Computed values

| compound | symmetry | case | theory | result |
|---|---|---|---|---|
| Tl2Te5 | I4/m | - | PBEsol | enthalpy of formation -0.01 eV/atom |
| orthorhombic SnGe3Si2N8 | No. 44 | +1% equibiaxial strain in (001) | PBEsol | lattice parameter along the a axis 5.854 Å; lattice constant b 5.896 Å; c 8.156 Å; mass per unit volume 5.955 g/cm^3; mean nearest-neighbour distance 1.922 Å; shortest Si–neighbor distance in the first coordination shell 1.868 Å |